We ran r2SCAN+rVV10 on wurtzite AlN with Mg on 12.5% of the cation sites and Zr on 12.5% of the cation sites, with the dopants filling adjacent basal planes in turn (stress-free, Al36Mg6Zr6N48 cell) and found that its mean atomic charge of Mg from Bader analysis is 1.69 e.
We ran r2SCAN on r2SCAN+rVV10 geometries on a free-standing (101) film of 8 cation layers cut from polar orthorhombic (Pca21) HfO2 (polar axis c, with 3 HCl taken up on each face per 36 Å² cell) (remark: not checked against measurements; includes the effect of the field from its faces' net charge; it may have no barrier to the lower form; only metastable) and found that its slab energy in excess of the bulk crystal and free HCl at 0 K, divided by the total area of both surfaces is 0.183 J/m² and its formation energy relative to monoclinic P21/c bulk and gas-phase HCl at 0 K is 113.7 meV per cation.
When the methanol/Ru(10-10) adsorption system with a clean substrate surface (coverage 1.09 per nm², intact) is calculated with RPBE (remark: the same calculation in r2SCAN+rVV10 missed its lab check), the Ead (negative values indicate attraction to the surface) is -0.35 eV.
When C diffusion along the Σ3 (111)[1-10] symmetric tilt grain boundary in bcc Ta is calculated with r2SCAN meta-GGA (remark: this method missed its lab check), the E_seg relative to the most stable bulk Ta site (negative = bound) is -0.81 eV.
When As_B at the (111) CTB in boron phosphide (space group No. 216) (a rotation twin, charge 0) is calculated with PBEsol on rescaled r2SCAN geometries (VASP) (remark: not checked against measurements), the segregation energy at the site closest to the fault plane (negative = bound) is 0.170 eV and the segregation energy at the lowest-energy site near the fault (negative = bound) is -0.026 eV.
We ran r2SCAN ΔSCF on r2SCAN+rVV10 geometries on a Ti atom (in F2HOTi; bonded to 2 F and O, and to 2 O of the surface) of the adsorbed product of the step O-TiF3* + H2O → O-TiF2(OH)* + HF (earlier: TiF4 binds at O-H and loses F as HF) on TiO2(001) (anatase, hydroxylated, terminal OH at 4.7 nm⁻²) (coverage 0.78 per nm²) (remark: not checked against measurements; the real surface's full reconstruction is left out; the product may have lower forms; less sure, as electrons probably drifted into a level that the hole pulls down; less sure for a transition metal in a compound) and found that its Ti 2p3/2 chemical shift referenced to the titanium atom bonded to 4 F in the free TiF4 molecule is -3.53 eV and its Ti 2p3/2 final-state shift (screening part only) vs. Ti bonded to 4 F in TiF4(g) is -2.62 eV.
We ran PBEsol on r2SCAN+rVV10 geometries on a shorted capacitor of polar (Pca21) Hf0.5Zr0.5O2 (111) between Pt(111) electrodes (6 cation planes thick, ordered alloy, fcc Pt strained to fit the film, abrupt single-domain model, polarization counted from cubic fluorite, with 1 O removed for each outermost cation at its top interface, at the top electrode) (remark: the same calculation in r2SCAN+rVV10 missed its lab check; an electrode reconstructed; includes any change in the interface's bonding) and found that its change in electron Schottky barrier height on polarization reversal (P away from minus toward the electrode) is 0.38 eV.
We ran r2SCAN meta-GGA on interstitial C near the interface of nitrided SiO2 on the polar faces of 4H-SiC (5.6 Å into the amorphous SiO2 from interface 2, the C face, (000-1), of 4H-SiC against nitrided SiO2, bonded to 2 O + 1 Si at charge +2, bonded to 1 O + 2 Si at charge -2, Fermi level at the VBM of 4H-SiC, against graphite) (remark: one site in one model; not checked against measurements) and found that its E^f (q = +1) is 4.03 eV.